compound, space group, system, theory, remark, result
InGaZnO4 with an amorphous structure, -, "O atom (bonded to 2 In and 1 Zn; 3.59 Å from the defect) at an O vacancy holding one H (charge -1; as H on metal; the missing O was bonded to 1 In, 2 Ga and 1 Zn; nearest metals Ga at 1.8 Å, Ga at 2.1 Å, In at 2.3 Å, Zn at 2.4 Å and In at 3.7 Å)", r2SCAN, "not checked against measurements; a learned potential made the glass; metals trap two of the electrons, and in HSE06 such forms are almost never as stable as charge +1; without the cell's charged background, about 0.2 eV higher per unit of positive charge; with the core hole its sign may differ", initial-state O 1s binding-energy shift (relative to its element's mean in the defect-free film) -0.52 eV; initial-state O 1s binding-energy shift (relative to the same atom without the defect) 0.12 eV
reaction RuO(cymene)* → Ru(cymene)* + O* on Ru(0001), -, cymene: p-cymene, harmonic transition-state theory on RPBE//rev-vdW-DF2, -, "log10 of the forward rate constant in s⁻¹ (200 °C) 11.6; log10 of the forward rate constant in s⁻¹ (300 °C) 11.8; log10 of the forward rate constant in s⁻¹ (400 °C) 12.0; log10 of the backward rate constant in s⁻¹ (300 °C, per site at unit coverages) 6.9"
"one Au atom on free-standing monolayer h-BN with a single B vacancy, at 4% biaxial tension", -, where it lands, r2SCAN+rVV10, -, Bader charge of Au 0.73 e; Hirshfeld moment of Au 0.79 μB; net spin moment 2 μB; shortest Au-N distance 2.02 Å
a free-standing (011) film of 8 cation layers cut from monoclinic (P21/c) HfO2, -, "in-plane lattice relaxed, with areas as cut, bare", r2SCAN+rVV10, not checked against measurements, mean bond length of O bound to 2 cations (at the surface) 1.97 Å; mean Bader charge of O bound to 2 cations (at the surface) -1.21 e; mean bond length of O bound to 3 cations (at the surface) 2.11 Å; mean Bader charge of O bound to 3 cations (at the surface) -1.32 e
an isolated pair of neutral Mg and In atoms, -, "lowest electronic state found, spin-unrestricted", scalar-relativistic r2SCAN, -, net number of unpaired spins (1.8 Å apart) 3; net number of unpaired spins (2 Å apart) 1; net number of unpaired spins (2.2 Å apart) 1; net number of unpaired spins (2.4 Å apart) 1; net number of unpaired spins (2.6 Å apart) 1; net number of unpaired spins (2.8 Å apart) 1
tetragonal lead titanate, #99, "F substitutional on O (FO), on the 1b site with 1 Ti neighbours at a mean 1.76 Å", HSE06, this method missed its lab check on levels, zero phonon line (hole capture at charge 0) 2.34 eV; relaxation energy (hole capture at charge 0) 1.03 eV; mean phonon energy (hole capture at charge 0) 81 meV; lower bound on the Huang Rhys factor (hole capture at charge 0) 12.7; classical barrier to nonradiative capture (hole capture at charge 0) 0.42 eV; emission peak if radiative (hole capture at charge 0) 1.31 eV
gas-phase reaction RuI3 + NH3 → RuI2(NH2) + HI, -, -, PBE0-D3(BJ), -, magnitude of the transition state's imaginary frequency 429 cm-1; N-H distance in the transition state (breaking bond) 2.058 Å; Ru-I distance in the transition state (breaking bond) 2.864 Å; I-H distance in the transition state (forming bond) 1.648 Å; Ru-N distance in the transition state (forming bond) 1.960 Å
Br in place of one Rh atom 1.8 Å below the Rh(100) surface, -, Br relaxes off the site, BEEF-vdW on rescaled rev-vdW-DF2 geometries, "the same calculation in rev-vdW-DF2 missed its lab check on pure metals; metastable, as the impurity lies over 1 eV lower away from the site", "substitution energy (Br taken from gaseous HBr minus ½ H2, Rh returned to solid Rh) 2.55 eV; segregation energy (from the like site 3.7 Å deep, negative if this site is favored) -0.57 eV"